Simulation summary

According to DFT (PBEsol), the ZrWTe8(1 1 0) surface (No. 89) (9.1 Å film) has a workfunction of 4.0 eV. At the PET-OMat-S (machine-learned potential) level, CuPt-ordered In2PAs (R3m) shows a formation energy per atom of -0.2 eV per atom. At the r2SCAN meta-GGA level, a neutral O interstitial in AlB2-type YB2 (P6/mmm) (24-atom cell) shows a D(E) averaged from about 0.4 eV below to about 0.4 eV above EF of 0.253 states/eV per atom. At the DFT (PBEsol) level, Ce2IrFeSi2 (No. 115) shows a cell volume per atom of 18 Å³ per atom. According to r2SCAN meta-GGA, Ge (P-3m1) has a calculated energy gap between occupied and unoccupied states of 0.029 eV. According to DFT (PBE), CsAu3S2 (No. 164) has an effective mass of electrons of 0.42 m₀. According to rVV10, RuIr (No. 187) has a D(E) averaged from about 0.2 eV below to about 0.2 eV above EF of 0.965 states/eV per atom and a mean Fermi velocity ⟨vF⟩ of 5.110 10⁵ m/s. According to r2SCAN meta-GGA, a neutral S-on-Sb antisite in BiSbS3 (P-1) (30-atom cell, from the pure elements) (remark: doubtful: it includes the strain energy of another functional's geometry) has an E_form of 1.5 eV. According to optB88-vdW, a sheet of 1T-hafnium(IV) sulfide (3 layers) has an electron affinity χ of 5.4 eV. At the DFT (PBEsol) level, the (110) surface of TaNb3 (Fm-3m) (6.9 Å film) shows a workfunction of 4.8 eV. At the PET-OMAD-S (machine-learned potential) level, the CdI2-type rhodium ditelluride(10-10) surface (16.9 Å film) shows a surface formation energy of 0.8 J/m². At the PBE+rVV10L level, TaNbO5 (No. 1) (remark: doubtful: it includes the strain energy of another functional's geometry) shows an enthalpy of mixing ΔH_mix from the Cm end members Ta2O5 and Nb2O5 of 4.673 meV per atom. At the SevenNet-0 (machine-learned potential) level, InCu3O2 (No. 166) (remark: doubtful: it relaxed to a cell whose proportions differ from the given one's by over 8%) shows a VRH shear modulus G of 14.75 GPa, a Young's modulus (Voigt–Reuss–Hill average) of 41.60 GPa, an elastic stiffness constant C11 of 101.1 GPa, an elastic stiffness constant C12 of 58.14 GPa, an elastic stiffness constant C13 of 62.21 GPa and an elastic stiffness constant C33 of 133.0 GPa. At the DFT (PBE) level, the Ge2N2O(0 1 0) surface (No. 36) (5.8 Å film) shows a surface formation energy of 1.4 J/m². According to WC, the AgY(1 1 0) surface (No. 221) (15.2 Å film) has a D(E) averaged from about 0.2 eV below to about 0.2 eV above EF of 0.816 states/eV per atom. According to DFT (PBE), scandium orthoaluminate (ScAlO3) (No. 167) has a formation energy per atom of -3.1 eV per atom.